compound; symmetry; theory; result
Sc4NIBr4; C2/m, #12; r2SCAN+rVV10; "4p-projected electron count per Br site in the occupied bands 5.3; centroid of the occupied Br 4p PDOS (EF = 0) -5.65 eV"
BaPb2Sn3Te6; C2/m, #12; r2SCAN+rVV10; "Bader partial charge averaged over Ba sites 1.35 e; Bader partial charge averaged over Pb sites 0.73 e; Bader partial charge averaged over Sn sites 0.74 e; Bader partial charge averaged over Te sites -0.84 e"
As2TeSe6; C2/m, #12; r2SCAN+rVV10; "abs. cross section per particle volume (small sphere in water, 400–700 nm) 5.3 μm²/μm³; abs. cross section per particle volume (small sphere in water, 700–1350 nm) 4.8 μm²/μm³"
NiIr5Ga6; P2/m; r²SCAN; "4p-projected electron count per Ga site in the occupied bands 2.2; centroid of the occupied Ga 4p PDOS (EF = 0) -5.26 eV"
Mo6GaAl; Pm-3, #200; r²SCAN; "Mo–Mo nearest-neighbor distance 2.47 Å; distance between the nearest molybdenum and aluminum atoms 2.76 Å; distance between the nearest molybdenum and gallium atoms 2.76 Å"
HfZr2Se6; P-3m1; r2SCAN+rVV10; me* 0.60 m_e
BaSr2PbO5; Immm; r²SCAN; "electron mass parallel to the a-axis 0.41 m_e; electron effective mass me* along the c direction 0.41 m_e; conduction-band effective mass along b 0.56 m_e"
FeOTe; Pmma, #51; r2SCAN+rVV10; "shear modulus 49.5 GPa; tensile modulus 128 GPa; Poisson's ratio 0.29; mass density 6.60 g/cm3; bulk modulus 84.7 GPa; universal anisotropy factor AU 2.8"
PtC4O2N2H10Cl2; P-1, #2; r2SCAN+rVV10; "mh* (6° from a) 1.9 m_e; effective hole mass at 14 degrees from the direction perpendicular to the a–c plane 9.8 m_e"
PbN2S2; P212121, #19; HSE06; "calculated minimum vertical gap between the valence and conduction bands 1.83 eV; calculated band gap in the presence of spin-orbit coupling 1.70 eV; calculated min. direct gap (incl. SOC) 1.79 eV"
C4H8F2O6Pb2S2; C2/c, #15; r2SCAN+rVV10; "electron DOS effective mass 6.3 m_e; conduction-band effective DOS at 300 K 4e+20 cm⁻³; energy offset of the second conduction band from the first 0.00 eV; effective hole mass 3.1 m_e; hole density-of-states effective mass 4.6 m_e; effective DOS Nv (T = 300 K) 2.5e+20 cm⁻³"
Ag2CuGeSe4; I-4, #82; r²SCAN; "distance between the nearest copper and selenium atoms 2.38 Å; distance between the nearest germanium and selenium atoms 2.39 Å; distance between the nearest silver and selenium atoms 2.61 Å"
CsRb3K2I6; C2/m, #12; r2SCAN+rVV10 shifted to the HSE06 gap; "long-wavelength refractive index 1.71; ion-clamped dielectric constant 2.91; 589 nm refractive index 1.74; long-wavelength birefringence 0.001; Δn at 589 nm 0.002; Abbe's number 27"
CaCoN3; Pmma, #51; HSE06; calculated bandgap energy 0.0 eV
Li3Cm(BO3)2; P21/c, #14; r²SCAN; volume 11 Å^3/atom
Ba2AuZn3Ge4; P-4m2, #115; r²SCAN; N(EF) with SOC 0.31 per eV per atom
La4Bi2AsSe; P2/m; r2SCAN+rVV10; bulk modulus B 63 GPa
NbGe; P213, #198; r²SCAN; "modulus of the germanium nuclear quadrupole coupling e²Qq/h 36.3 MHz; highest-frequency Ge NQR line 6.06 MHz"
C12H14I2N2O8; P-1, #2; r2SCAN+rVV10 shifted to the HSE06 gap; "refractive index n at 25° from [010] (λ = 589 nm) 1.65; principal refractive index at 589 nm (24° from a) 1.85; refractive index at 589 nm at 18° to the c axis 1.87"
KTl2UBr6; R3, #146; r2SCAN+U; me* 2.60 m_e
Rb2Ce(BO3)2; R-3m, #166; r²SCAN; "4p-projected electron count per Rb site in the occupied bands 6.0; occupied Rb 4p band center relative to the valence band maximum -9.33 eV; 5d-projected electron count per Ce site in the occupied bands 1.5; occupied Ce 5d band center relative to the valence band maximum -3.52 eV; 4f-projected electron count per Ce site in the occupied bands 0.9; occupied Ce 4f band center relative to the valence band maximum -1.83 eV"
Na3Sc2PuSe6; C2/m, #12; HSE06; calculated minimum vertical gap between the valence and conduction bands 2.56 eV
La4NiAg3; Pmm2, #25; r²SCAN; "Vzz(Ni) 5.33 ×10²¹ V/m²; asymmetry parameter η of the Ni EFG tensor 0.80; modulus of the nickel nuclear quadrupole coupling e²Qq/h 20.9 MHz; highest-frequency Ni NQR line 11.5 MHz"
BaGe2; P4332, #212; r2SCAN shifted to the HSE06 gap; "long-wavelength refractive index 5.03; ion-clamped dielectric constant 25.3; 589 nm refractive index 4.01; threshold energy for direct absorption of 1 per micrometer 0.60 eV; calculated absorption onset energy minus bandgap 0.14 eV; threshold energy for direct absorption of 10 per micrometer 1.08 eV"
CsPt(HF2)F4; C2, #5; r²SCAN; me* 7.50 m_e
Cs2PtBr3Cl; Amm2, #38; r2SCAN+rVV10 shifted to the HSE06 gap; "long-wavelength refractive index 1.76; ion-clamped dielectric constant 3.10; 589 nm refractive index 1.80; long-wavelength birefringence 0.173; Δn at 589 nm 0.199; Abbe's number 27"
NaBaB9O15; R3c, #161; r²SCAN; "electron DOS effective mass 0.64 m_e; conduction-band effective DOS at 300 K 1.3e+19 cm⁻³; energy offset of the second conduction band from the first 1.08 eV; effective hole mass 23 m_e; hole density-of-states effective mass 23 m_e; effective DOS Nv (T = 300 K) 2.8e+21 cm⁻³"
Ac2MgMnO6; Fm-3m, #225; r2SCAN+U; "2p-projected electron count per O site in the occupied bands 4.9; occupied O 2p band center relative to the valence band maximum -1.92 eV"
Cs3Sm2HoTe6; C2/m, #12; r2SCAN+rVV10; "conduction-band effective mass along b 0.41 m_e; electron mass parallel to the a-axis 0.41 m_e; effective electron mass along c* 0.61 m_e"
CaYAsS; R3m, #160; r²SCAN; calculated bandgap energy 0.7 eV
Sc2MgAl9; P4/mmm, #123; r²SCAN; calculated bandgap energy 0.0 eV
K2CeMgSe4; P2/m, #10; r2SCAN+rVV10; volume 28 Å^3/atom